Simulation summary

A sheet of Pb2Bi2S5 (two layers, parallel, S over Bi) was studied in HSE06 hybrid DFT, where its computed band gap equals 1.36 eV.